Relaxed structures from a DFT study of interstitial H in amorphous In-La oxide (In:La = 5:1)

They can include metastable forms and reference structures, such as a clean host or a free molecule. Learned potentials proposed many of the starting structures, and made any amorphous part.

A periodic cell (HIn50La10O90, charge +1), relaxed in r2SCAN:
151
Lattice="12.7259 0 0 0 12.7259 0 0 0 12.7259" pbc="T T T"
In 2.303 7.321 0.037
O 6.393 1.681 0.119
O 0.412 2.712 0.199
In 7.839 10.807 0.287
In 1.926 4.172 0.489
O 8.222 3.983 0.57
La 8.423 6.316 0.598
O 3.801 3.015 0.723
In 5.973 3.735 0.724
In 0.761 0.648 0.833
O 3.805 10.158 0.785
O 6.018 5.947 1.029
O 10.374 7.68 0.952
La 4.021 12.391 0.977
O 11.253 4.749 1.088
O 1.381 11.338 1.09
O 9.728 11.655 1.119
O 1.153 6.035 1.294
O 6.287 11.726 1.3
In 11.963 6.652 1.74
La 5.34 8.641 1.684
In 10.457 9.671 1.722
O 8.147 9.267 1.814
O 8.927 1.65 1.887
O 2.936 7.923 1.984
In 6.899 0.821 2.103
In 12.176 3.134 2.193
In 1.892 9.679 2.229
O 2.247 0.81 2.384
O 12.031 0.971 2.399
O 12.621 8.706 2.389
O 1.462 3.696 2.556
O 6.569 3.29 2.737
In 10.063 0.072 2.842
In 3.292 2.594 2.864
In 8.754 3.526 2.94
O 4.109 4.599 2.918
O 5.028 0.943 3.092
O 8.217 5.66 3.098
In 6.027 5.486 3.188
La 2.575 6.098 3.535
O 10.768 3.664 3.638
O 5.641 10.037 3.649
In 7.822 10.306 3.646
O 10.067 10.559 3.628
O 4.979 7.205 3.73
O 7.906 12.443 3.666
O 11.208 6.621 3.783
O 2.583 10.668 3.861
La 0.876 12.641 4.189
In 9.171 7.002 4.434
In 12.171 8.485 4.424
In 5.807 2.493 4.682
O 7.713 8.474 4.711
O 10.496 0.43 4.894
O 3.702 2.521 4.91
O 8.014 2.61 4.876
O 12.657 10.492 4.878
La 4.653 11.781 4.873
O 1.097 4.936 5.091
In 11.75 4.969 5.067
O 5.868 4.665 5.234
H 4.889 4.814 5.223
O 1.305 7.851 5.162
In 5.393 8.515 5.29
In 8.271 0.6 5.616
O 10.487 8.588 5.719
In 10.74 11.039 5.709
O 0.783 1.868 5.765
O 6.054 0.77 5.946
In 1.85 9.879 5.91
O 2.433 11.986 5.94
In 2.317 3.47 6.221
O 3.487 5.411 6.314
O 8.861 6.167 6.264
O 6.032 10.302 6.33
O 8.687 11.369 6.298
In 11.407 1.652 6.504
O 10.947 3.715 6.477
O 3.603 8.878 6.477
La 8.542 4.022 6.805
In 1.508 6.402 6.751
O 12.258 12.448 6.85
O 12.047 6.284 6.869
La 8.203 8.674 7.049
O 5.911 7.344 7.069
In 1.685 0.599 7.289
O 9.318 1.369 7.418
In 5.37 5.28 7.393
O 3.07 2.086 7.649
O 5.958 3.193 7.592
In 11.469 8.262 7.615
O 0.611 9.585 7.664
In 5.032 1.31 7.79
O 10.531 10.26 7.809
O 1.309 4.567 7.91
In 4.174 7.86 8.243
In 11.912 4.546 8.334
In 5.739 10.89 8.29
O 4.081 12.173 8.256
In 8.876 11.817 8.388
O 11.871 2.272 8.584
O 7.215 5.109 8.639
In 12.158 11.428 8.64
O 2.2 7.201 8.695
O 6.9 12.677 8.735
O 7.65 10.126 8.85
O 9.867 4.262 8.986
O 9.147 7.856 9.163
O 1.194 12.691 9.203
O 4.405 5.85 9.283
In 9.9 2.032 9.419
O 12.125 7.497 9.383
O 5.131 9.212 9.49
In 1.127 8.765 9.613
In 6.461 3.445 9.664
In 2.211 5.131 9.748
In 8.767 5.919 9.732
O 10.396 12.537 9.681
O 5.153 1.739 9.957
In 3.084 12.244 10.098
O 12.308 10.204 10.242
O 7.983 2.241 10.365
O 12.688 4.55 10.36
La 0.411 1.902 10.535
O 2.34 3.181 10.46
In 7.558 8.839 10.477
O 2.466 10.286 10.636
In 6.616 0.413 10.806
O 7.221 6.796 11.099
La 10.959 8.301 11.212
O 4.919 11.891 11.212
In 5.165 6.172 11.299
In 3.911 2.424 11.45
O 5.484 4.113 11.4
In 4.458 9.797 11.443
O 10.543 2.425 11.47
O 9.929 5.996 11.47
O 9.13 9.901 11.482
In 10.454 11.755 11.742
In 11.209 4.389 11.778
O 2.78 5.508 11.791
O 0.858 8.367 11.779
O 8.386 12.666 11.836
O 2.62 0.691 11.856
O 12.44 12.646 11.883
In 0.701 10.605 11.997
O 4.223 7.805 12.074
O 6.441 9.441 12.157
In 8.663 2.071 12.465
O 11.519 10.106 12.722

A periodic cell (HIn50La10O90, charge +1), relaxed in HSE06:
151
Lattice="12.7259 0 0 0 12.7259 0 0 0 12.7259" pbc="T T T"
In 2.305 7.317 0.041
O 6.41 1.693 0.138
O 0.441 2.698 0.187
In 7.841 10.807 0.277
In 1.909 4.188 0.521
O 8.237 3.975 0.573
La 8.428 6.287 0.602
O 3.795 3.035 0.702
In 5.98 3.733 0.715
In 0.767 0.648 0.842
O 3.838 10.172 0.78
La 4.041 12.399 0.943
O 6.04 5.931 1.033
O 10.375 7.679 0.959
O 11.332 4.753 1.056
O 1.387 11.333 1.077
O 9.73 11.657 1.136
O 1.173 6.062 1.345
O 6.302 11.737 1.285
In 11.968 6.662 1.745
La 5.334 8.653 1.681
In 10.449 9.673 1.718
O 8.146 9.287 1.803
O 8.914 1.647 1.909
O 2.939 7.954 1.974
In 6.914 0.801 2.112
In 12.167 3.126 2.188
In 1.887 9.693 2.232
O 2.265 0.804 2.375
O 12.034 0.972 2.401
O 12.618 8.723 2.401
O 1.442 3.673 2.551
O 6.554 3.323 2.739
In 3.283 2.607 2.843
In 10.056 0.069 2.861
O 4.073 4.626 2.9
In 8.733 3.518 2.963
O 5.055 0.947 3.093
O 8.205 5.658 3.086
In 6.003 5.481 3.181
La 2.586 6.137 3.54
O 10.759 3.707 3.609
O 5.653 10.035 3.635
In 7.827 10.3 3.64
O 10.066 10.541 3.633
O 4.994 7.22 3.722
O 7.906 12.432 3.702
O 11.2 6.641 3.783
O 2.56 10.671 3.869
La 0.888 12.638 4.192
In 9.163 6.984 4.4
In 12.158 8.515 4.425
In 5.799 2.493 4.669
O 7.745 8.482 4.719
O 10.498 0.424 4.898
O 3.697 2.548 4.876
O 7.992 2.607 4.877
O 12.646 10.514 4.901
La 4.656 11.797 4.852
O 1.101 4.953 5.075
In 11.759 4.995 5.061
O 5.839 4.66 5.23
H 4.864 4.803 5.232
O 1.271 7.861 5.175
In 5.391 8.537 5.282
In 8.261 0.608 5.667
O 0.768 1.851 5.749
In 10.729 11.044 5.728
O 10.512 8.59 5.751
In 1.854 9.879 5.912
O 6.029 0.797 5.974
O 2.437 11.985 5.951
In 2.301 3.475 6.19
O 8.866 6.155 6.231
O 3.483 5.406 6.323
O 5.945 10.357 6.292
O 3.584 8.822 6.441
O 8.723 11.422 6.369
In 11.395 1.66 6.502
O 10.98 3.732 6.457
In 1.51 6.4 6.749
La 8.565 3.991 6.821
O 12.061 6.286 6.885
O 12.236 12.46 6.88
O 5.91 7.344 7.056
La 8.216 8.478 7.06
In 1.652 0.596 7.28
O 9.312 1.545 7.366
In 5.366 5.281 7.395
O 3.028 2.086 7.597
O 5.928 3.21 7.622
In 11.534 8.278 7.608
O 0.642 9.596 7.679
In 4.967 1.355 7.781
O 10.561 10.241 7.842
O 1.305 4.571 7.897
In 4.157 7.861 8.224
In 11.917 4.517 8.319
In 5.743 10.883 8.269
O 4.122 12.211 8.295
In 8.888 11.618 8.471
O 11.866 2.255 8.592
O 7.234 5.098 8.642
O 2.19 7.2 8.697
In 12.169 11.436 8.658
O 7.6 9.958 8.786
O 6.992 12.552 8.819
O 9.88 4.258 8.978
O 9.164 7.81 9.2
O 1.208 12.702 9.201
O 4.414 5.881 9.274
In 9.89 2.001 9.406
O 12.133 7.54 9.398
O 5.021 9.261 9.456
In 1.141 8.773 9.631
In 6.472 3.439 9.67
In 2.187 5.128 9.74
O 10.37 12.514 9.678
In 8.784 5.883 9.756
O 5.173 1.739 9.959
In 3.091 12.237 10.104
O 12.322 10.211 10.249
O 12.68 4.526 10.344
O 7.985 2.238 10.365
O 2.362 3.166 10.379
La 0.429 1.909 10.533
In 7.588 8.808 10.495
O 2.456 10.301 10.663
In 6.62 0.405 10.813
O 7.231 6.782 11.111
La 10.965 8.312 11.207
O 4.92 11.895 11.238
In 5.181 6.181 11.273
In 3.9 2.448 11.429
O 5.484 4.127 11.39
In 4.458 9.794 11.439
O 9.128 9.932 11.444
O 10.527 2.427 11.462
O 9.939 5.985 11.485
O 2.645 0.706 11.838
In 11.209 4.377 11.761
O 2.704 5.498 11.785
O 0.866 8.373 11.795
In 10.457 11.779 11.764
O 8.392 12.678 11.86
O 12.439 12.655 11.895
In 0.688 10.606 12.003
O 4.222 7.788 12.066
O 6.448 9.441 12.13
In 8.659 2.071 12.47
O 11.5 10.112 12.715

A periodic cell (HIn50La10O90, charge +1), relaxed in r2SCAN:
151
Lattice="12.7259 0 0 0 12.7259 0 0 0 12.7259" pbc="T T T"
O 6.351 1.731 0.139
In 2.305 7.266 0.078
O 0.48 2.703 0.238
In 7.82 10.826 0.266
O 8.197 3.999 0.615
In 1.934 4.177 0.603
La 8.402 6.334 0.64
In 0.817 0.627 0.82
O 3.759 3.046 0.761
In 5.96 3.795 0.764
O 3.834 10.122 0.793
O 10.404 7.656 0.948
O 11.319 4.763 0.993
La 4.052 12.365 0.958
O 1.406 11.319 1.072
O 9.699 11.646 1.098
O 6.034 5.943 1.204
O 6.322 11.771 1.296
O 1.242 5.966 1.472
In 12.011 6.639 1.738
La 5.391 8.595 1.68
In 10.427 9.654 1.691
O 8.14 9.244 1.79
O 8.93 1.663 1.881
O 3.001 7.914 1.983
In 11.984 3.033 2.057
In 6.865 0.882 2.151
In 1.954 9.68 2.209
O 11.997 0.915 2.331
O 2.261 0.797 2.392
O 12.694 8.682 2.351
O 1.308 3.422 2.719
In 10.037 0.049 2.83
O 6.507 3.208 2.802
In 3.457 2.502 2.899
O 4.936 0.829 3.005
In 8.707 3.518 2.971
O 4.034 4.585 2.977
O 8.25 5.654 3.119
In 6.017 5.43 3.359
H 1.241 3.986 3.547
O 10.748 3.687 3.58
O 5.663 10.042 3.631
In 7.826 10.307 3.619
O 10.074 10.549 3.596
La 2.783 6.307 3.729
O 7.908 12.444 3.659
O 11.22 6.637 3.767
O 5.04 7.234 3.791
O 2.605 10.632 3.873
La 0.86 12.67 4.177
In 9.18 7.01 4.44
In 12.193 8.511 4.371
O 7.749 8.505 4.73
La 4.655 11.838 4.817
O 10.532 0.406 4.877
O 8.105 2.567 4.89
O 1.107 4.839 4.902
O 12.677 10.509 4.863
O 3.774 2.506 4.957
In 5.879 2.689 4.978
In 11.755 4.965 5.02
O 1.286 7.851 5.189
O 6.341 4.735 5.337
In 5.444 8.588 5.319
In 8.273 0.576 5.614
O 10.544 8.637 5.694
In 10.758 11.03 5.705
O 0.777 1.865 5.767
O 6.067 0.781 5.937
In 1.871 9.899 5.91
O 2.434 12.006 5.92
In 2.331 3.461 6.208
O 3.409 5.488 6.249
O 8.995 6.278 6.335
O 6.002 10.38 6.327
O 8.708 11.355 6.302
O 10.948 3.713 6.436
In 11.39 1.641 6.507
O 3.592 8.825 6.467
La 8.532 4.117 6.742
O 12.085 6.265 6.82
In 1.507 6.42 6.783
O 12.254 12.44 6.868
In 5.362 5.295 7.144
O 5.94 7.384 7.065
La 8.269 8.707 7.069
In 1.669 0.585 7.295
O 9.316 1.32 7.435
O 5.885 3.167 7.504
O 3.057 2.068 7.634
In 11.537 8.273 7.559
O 0.642 9.577 7.669
In 5.008 1.267 7.8
O 10.534 10.236 7.824
O 1.298 4.551 7.854
In 4.186 7.816 8.23
In 11.894 4.535 8.289
In 5.714 10.882 8.306
O 4.042 12.148 8.281
In 8.856 11.85 8.391
O 11.839 2.279 8.582
O 7.175 5.098 8.582
O 2.199 7.178 8.732
In 12.14 11.427 8.662
O 6.859 12.697 8.731
O 7.635 10.156 8.858
O 9.864 4.289 8.992
O 4.397 5.775 9.182
O 9.076 7.865 9.217
O 1.175 12.693 9.218
In 9.857 2.062 9.414
O 12.101 7.493 9.353
O 5.129 9.175 9.497
In 6.373 3.476 9.6
In 1.125 8.741 9.635
In 2.179 5.092 9.732
In 8.69 5.912 9.722
O 10.391 12.538 9.693
O 5.115 1.761 9.959
In 3.059 12.242 10.124
O 12.32 10.177 10.243
O 7.934 2.304 10.348
O 12.683 4.549 10.31
O 2.336 3.132 10.383
La 0.388 1.903 10.537
In 7.517 8.84 10.475
O 2.454 10.273 10.658
In 6.588 0.447 10.8
O 7.163 6.779 11.109
In 5.12 6.169 11.168
La 10.911 8.307 11.176
O 4.917 11.874 11.201
O 5.456 4.13 11.414
In 4.438 9.768 11.448
In 3.886 2.462 11.471
O 10.516 2.453 11.476
O 9.86 6.022 11.458
O 9.1 9.917 11.476
In 11.155 4.44 11.676
In 10.44 11.779 11.75
O 2.706 5.461 11.794
O 0.855 8.317 11.813
O 8.366 12.709 11.816
O 2.62 0.708 11.871
O 12.442 12.643 11.888
In 0.681 10.571 12.011
O 4.207 7.756 12.055
O 6.421 9.432 12.168
In 8.611 2.101 12.46
O 11.492 10.1 12.703

A periodic cell (HIn50La10O90, charge +1), relaxed in HSE06:
151
Lattice="12.7259 0 0 0 12.7259 0 0 0 12.7259" pbc="T T T"
In 2.31 7.261 0.079
O 6.368 1.76 0.152
O 0.493 2.686 0.239
In 7.81 10.835 0.262
O 8.21 3.997 0.612
In 1.91 4.188 0.618
La 8.41 6.308 0.64
O 3.749 3.074 0.745
In 0.813 0.618 0.829
In 5.968 3.807 0.758
O 3.86 10.12 0.789
La 4.052 12.358 0.938
O 11.388 4.763 0.975
O 10.403 7.651 0.968
O 1.422 11.309 1.054
O 9.697 11.652 1.097
O 6.065 5.935 1.223
O 6.322 11.794 1.275
O 1.251 5.98 1.498
La 5.382 8.593 1.68
In 10.4 9.656 1.68
In 12.015 6.644 1.757
O 8.131 9.271 1.784
O 8.915 1.661 1.894
O 3.005 7.925 1.979
In 6.861 0.881 2.15
In 11.988 3.027 2.057
In 1.954 9.681 2.211
O 11.995 0.915 2.337
O 2.259 0.796 2.386
O 12.708 8.674 2.37
O 1.301 3.42 2.711
In 10.03 0.046 2.833
O 6.504 3.219 2.807
In 3.466 2.504 2.877
O 4.931 0.822 2.984
In 8.698 3.509 2.989
O 4.024 4.597 2.974
O 8.249 5.645 3.122
In 6.009 5.425 3.364
H 1.242 3.982 3.533
O 10.746 3.71 3.554
O 5.676 10.035 3.628
In 7.831 10.305 3.619
O 10.074 10.541 3.588
La 2.791 6.315 3.732
O 7.903 12.438 3.667
O 11.215 6.639 3.782
O 5.048 7.237 3.79
O 2.588 10.642 3.869
La 0.88 12.66 4.184
In 9.173 6.99 4.437
In 12.193 8.518 4.375
O 7.78 8.514 4.741
La 4.658 11.836 4.803
O 10.523 0.396 4.878
O 3.777 2.53 4.926
O 8.097 2.569 4.904
O 1.107 4.831 4.895
O 12.674 10.514 4.873
In 5.875 2.694 4.981
In 11.762 4.964 5.022
O 1.27 7.843 5.203
O 6.328 4.729 5.346
In 5.451 8.593 5.318
In 8.269 0.578 5.622
O 10.569 8.634 5.716
In 10.758 11.033 5.712
O 0.775 1.838 5.77
O 6.053 0.796 5.942
In 1.872 9.892 5.909
O 2.44 11.994 5.926
In 2.331 3.455 6.192
O 3.403 5.48 6.253
O 8.985 6.267 6.323
O 5.952 10.407 6.312
O 8.717 11.37 6.318
O 10.953 3.701 6.42
O 3.587 8.808 6.436
In 11.384 1.628 6.516
La 8.533 4.113 6.755
O 12.09 6.251 6.838
In 1.504 6.401 6.782
O 12.239 12.437 6.886
In 5.359 5.3 7.148
O 5.932 7.388 7.056
La 8.3 8.664 7.075
In 1.671 0.574 7.293
O 9.315 1.338 7.431
O 5.875 3.179 7.535
O 3.057 2.054 7.591
In 11.581 8.287 7.557
O 0.661 9.58 7.676
In 4.999 1.282 7.808
O 10.543 10.234 7.826
O 1.296 4.542 7.851
In 4.168 7.826 8.206
In 11.891 4.503 8.275
In 5.711 10.878 8.296
O 4.064 12.172 8.314
In 8.851 11.816 8.401
O 11.827 2.265 8.594
O 7.187 5.091 8.602
O 2.186 7.18 8.723
In 12.131 11.432 8.674
O 7.621 10.11 8.832
O 6.876 12.66 8.759
O 9.86 4.287 8.969
O 4.4 5.813 9.167
O 9.083 7.853 9.23
O 1.18 12.704 9.215
In 9.851 2.054 9.414
O 12.101 7.535 9.364
O 5.065 9.201 9.472
In 6.386 3.472 9.614
In 1.132 8.748 9.644
In 2.147 5.091 9.732
In 8.708 5.907 9.726
O 10.368 12.52 9.698
O 5.127 1.772 9.976
In 3.058 12.236 10.134
O 12.327 10.185 10.247
O 7.936 2.297 10.349
O 2.338 3.128 10.348
O 12.661 4.527 10.293
La 0.395 1.904 10.541
In 7.553 8.845 10.483
O 2.45 10.28 10.671
In 6.58 0.441 10.802
In 5.155 6.195 11.117
O 7.185 6.791 11.112
La 10.925 8.313 11.183
O 4.913 11.875 11.216
O 5.452 4.16 11.407
In 4.44 9.76 11.443
In 3.871 2.486 11.461
O 10.497 2.464 11.473
O 9.872 6.016 11.46
O 9.109 9.924 11.482
In 11.157 4.435 11.676
O 2.617 5.458 11.787
O 0.87 8.326 11.819
In 10.437 11.78 11.759
O 8.353 12.712 11.822
O 2.638 0.719 11.861
O 12.437 12.646 11.899
O 4.211 7.733 12.045
In 0.672 10.569 12.013
O 6.427 9.439 12.142
In 8.602 2.1 12.463
O 11.486 10.098 12.708

A periodic cell (HIn50La10O90, charge -1), relaxed in r2SCAN:
151
Lattice="12.7259 0 0 0 12.7259 0 0 0 12.7259" pbc="T T T"
O 6.345 1.748 0.122
In 2.3 7.352 0.08
O 0.348 2.774 0.153
In 7.8 10.816 0.319
In 1.898 4.202 0.461
O 8.206 3.999 0.561
La 8.418 6.309 0.631
In 0.699 0.669 0.739
O 3.806 3.14 0.744
In 5.963 3.83 0.785
O 3.772 10.105 0.791
O 10.355 7.673 0.925
O 11.225 4.759 1.106
O 9.708 11.658 1.116
La 3.949 12.386 1.141
O 6.06 6.002 1.218
O 1.255 11.323 1.173
O 1.139 6.053 1.277
O 6.266 11.778 1.314
In 11.959 6.668 1.729
La 5.355 8.535 1.704
In 10.466 9.661 1.724
O 8.157 9.266 1.826
O 8.915 1.654 1.868
O 2.984 7.881 2.004
In 6.88 0.879 2.108
O 2.141 1.08 2.193
In 12.212 3.152 2.196
O 12.593 8.708 2.34
O 12.013 0.983 2.36
In 2.128 9.789 2.355
O 1.474 3.791 2.554
In 10.063 0.081 2.831
O 6.601 3.308 2.765
In 3.326 2.675 2.869
In 8.778 3.518 2.958
O 4.161 4.621 3.019
O 5.025 1.049 3.081
O 8.301 5.66 3.127
O 3.075 11.554 3.208
In 6.081 5.476 3.411
O 10.796 3.636 3.639
La 2.608 6.092 3.629
O 10.088 10.566 3.621
O 5.674 9.978 3.665
In 7.846 10.283 3.668
O 7.878 12.421 3.65
O 11.252 6.602 3.794
O 4.967 7.195 3.825
La 1.057 12.664 3.998
H 2.316 9.359 4.121
In 12.223 8.511 4.36
In 9.232 7.003 4.464
O 7.764 8.457 4.736
O 8.108 2.54 4.843
In 5.827 2.609 4.767
O 0.013 10.512 4.836
La 4.739 11.842 4.799
O 10.483 0.407 4.891
O 3.695 2.48 4.926
O 1.073 4.84 5.127
In 11.738 4.938 5.082
O 6.328 4.631 5.345
In 5.393 8.531 5.343
O 1.158 7.735 5.36
In 8.282 0.569 5.59
O 0.801 1.746 5.729
O 10.564 8.608 5.69
In 10.796 11.027 5.696
O 2.456 11.798 5.823
O 6.078 0.812 5.935
In 1.813 9.752 6.019
In 2.296 3.381 6.237
O 3.396 5.397 6.314
O 8.978 6.226 6.332
O 8.707 11.321 6.263
O 6.061 10.274 6.37
In 11.417 1.596 6.481
O 10.919 3.641 6.458
O 3.602 8.826 6.564
La 8.485 4.062 6.73
In 1.461 6.277 6.834
O 11.999 6.179 6.94
O 12.219 12.385 6.894
In 5.344 5.226 7.135
O 5.921 7.317 7.07
La 8.235 8.69 7.073
In 1.698 0.404 7.213
O 9.293 1.257 7.441
O 3.013 1.947 7.634
O 5.848 3.15 7.589
In 11.509 8.222 7.574
O 0.59 9.578 7.731
In 5.011 1.242 7.798
O 10.505 10.2 7.821
O 1.282 4.441 7.958
O 4.009 12.107 8.248
In 11.848 4.482 8.341
In 4.184 7.745 8.27
In 5.675 10.828 8.319
In 8.822 11.831 8.35
O 11.82 2.225 8.579
O 7.175 5.086 8.592
In 12.089 11.409 8.699
O 6.812 12.662 8.71
O 2.171 7.148 8.757
O 7.619 10.14 8.875
O 9.81 4.224 8.972
O 4.393 5.748 9.216
O 9.062 7.837 9.226
O 1.177 12.655 9.177
In 9.835 2.024 9.406
O 12.086 7.496 9.384
O 5.128 9.127 9.532
In 6.362 3.47 9.628
In 8.7 5.875 9.737
In 1.106 8.732 9.662
O 10.333 12.501 9.692
In 2.201 5.087 9.761
O 5.091 1.729 9.971
In 3.046 12.226 10.124
O 7.904 2.245 10.333
O 12.298 10.176 10.278
O 12.648 4.502 10.356
La 0.423 1.905 10.474
In 7.497 8.825 10.495
O 2.355 3.17 10.552
O 2.438 10.264 10.679
In 6.573 0.412 10.791
O 7.165 6.767 11.12
In 5.104 6.164 11.205
La 10.884 8.292 11.186
O 4.909 11.85 11.155
O 5.483 4.135 11.428
In 3.935 2.384 11.541
O 10.479 2.407 11.455
O 9.9 5.957 11.456
In 4.438 9.788 11.481
O 9.07 9.906 11.492
In 10.4 11.753 11.743
In 11.19 4.352 11.805
O 2.75 5.551 11.77
O 0.824 8.339 11.803
O 12.406 12.634 11.824
O 8.329 12.677 11.842
O 2.586 0.676 11.875
O 4.231 7.777 12.084
In 0.667 10.549 12.067
O 6.417 9.427 12.204
In 8.59 2.09 12.443
O 11.454 10.098 12.695

A periodic cell (HIn50La10O90, charge -1), relaxed in HSE06:
151
Lattice="12.7259 0 0 0 12.7259 0 0 0 12.7259" pbc="T T T"
O 0.392 2.741 0.145
In 2.294 7.327 0.087
O 6.371 1.769 0.152
In 7.806 10.816 0.316
In 1.857 4.229 0.522
O 8.221 3.987 0.57
La 8.421 6.274 0.617
In 0.744 0.656 0.739
O 3.792 3.162 0.72
In 5.962 3.835 0.779
O 3.86 10.118 0.801
O 10.328 7.639 0.883
O 11.3 4.744 1.059
O 9.713 11.65 1.124
La 4.006 12.408 1.127
O 6.091 6 1.232
O 1.305 11.3 1.156
O 6.298 11.805 1.303
O 1.145 6.094 1.373
La 5.391 8.5 1.692
In 10.457 9.634 1.722
In 11.92 6.656 1.756
O 8.155 9.275 1.816
O 8.925 1.647 1.894
O 3.026 7.894 1.981
In 6.907 0.88 2.124
O 2.181 1.058 2.196
In 12.198 3.111 2.174
In 2.265 9.834 2.32
O 12.04 0.952 2.36
O 12.412 8.69 2.355
O 1.446 3.753 2.559
In 10.076 0.06 2.842
In 3.324 2.69 2.848
O 6.596 3.334 2.768
In 8.769 3.512 2.979
O 4.138 4.648 2.981
O 5.061 1.059 3.087
O 8.302 5.651 3.143
O 3.151 11.565 3.214
In 6.077 5.459 3.416
O 10.799 3.644 3.599
La 2.628 6.12 3.633
O 10.073 10.576 3.626
O 5.697 9.961 3.663
In 7.858 10.275 3.655
O 7.864 12.409 3.679
O 11.231 6.576 3.825
O 4.991 7.192 3.819
H 2.093 9.364 4.032
La 1.103 12.645 3.995
In 12.209 8.525 4.37
In 9.226 6.977 4.494
O 7.796 8.469 4.75
In 5.82 2.599 4.76
La 4.785 11.835 4.801
O 10.468 0.41 4.901
O 3.696 2.528 4.887
O 8.098 2.542 4.854
O 12.714 10.523 4.878
O 1.081 4.847 5.114
In 11.752 4.915 5.067
In 5.415 8.528 5.336
O 6.304 4.612 5.356
O 1.142 7.752 5.37
In 8.283 0.575 5.601
O 0.799 1.716 5.718
O 10.568 8.59 5.712
In 10.787 11.039 5.711
O 2.463 11.785 5.826
O 6.068 0.828 5.956
In 1.79 9.759 6.036
In 2.298 3.381 6.216
O 3.388 5.398 6.323
O 8.715 11.346 6.306
O 10.916 3.628 6.433
O 8.939 6.218 6.352
O 6.047 10.275 6.378
In 11.413 1.587 6.488
O 3.589 8.824 6.494
La 8.472 4.061 6.741
In 1.448 6.269 6.821
O 11.997 6.167 6.946
O 12.204 12.392 6.927
In 5.332 5.225 7.143
O 5.893 7.314 7.06
La 8.26 8.713 7.072
In 1.694 0.398 7.211
O 9.283 1.271 7.454
O 3.025 1.928 7.563
O 5.833 3.162 7.636
In 11.531 8.224 7.577
In 5.006 1.256 7.823
O 0.601 9.577 7.752
O 10.515 10.192 7.819
O 1.274 4.444 7.938
In 4.153 7.768 8.225
In 11.845 4.459 8.318
In 5.675 10.834 8.323
O 4.028 12.127 8.29
In 8.811 11.837 8.377
O 11.807 2.221 8.584
O 7.173 5.079 8.62
O 2.156 7.159 8.735
In 12.082 11.403 8.713
O 6.816 12.648 8.751
O 9.807 4.226 8.947
O 7.608 10.127 8.873
O 4.374 5.789 9.207
O 9.068 7.846 9.22
O 1.188 12.665 9.175
In 9.831 2.029 9.41
O 12.08 7.518 9.394
O 5.06 9.151 9.499
In 6.378 3.462 9.655
In 2.179 5.087 9.743
In 8.715 5.889 9.706
In 1.104 8.727 9.677
O 10.324 12.487 9.706
O 5.102 1.741 10.009
In 3.043 12.218 10.145
O 7.91 2.243 10.346
O 12.625 4.471 10.331
O 12.307 10.175 10.284
O 2.364 3.138 10.409
La 0.423 1.906 10.476
In 7.538 8.839 10.501
O 2.435 10.268 10.708
In 6.561 0.412 10.818
In 5.153 6.202 11.135
O 7.188 6.792 11.11
La 10.889 8.298 11.195
O 4.904 11.848 11.184
O 5.476 4.176 11.426
O 9.889 5.949 11.429
In 3.885 2.437 11.513
O 10.465 2.417 11.456
In 4.442 9.774 11.476
O 9.081 9.917 11.494
In 11.17 4.358 11.768
O 2.619 5.52 11.77
O 0.837 8.338 11.813
In 10.407 11.756 11.763
O 12.415 12.629 11.847
O 2.606 0.693 11.874
O 8.325 12.681 11.851
O 4.218 7.745 12.061
In 0.655 10.538 12.076
O 6.425 9.429 12.18
In 8.59 2.084 12.455
O 11.446 10.095 12.695
